- Fr3OI (P63/mmc, No. 194): r2SCAN+rVV10 average Bader charge of Fr 0.76 e, average Bader charge of O -1.45 e, average Bader charge of I -0.83 e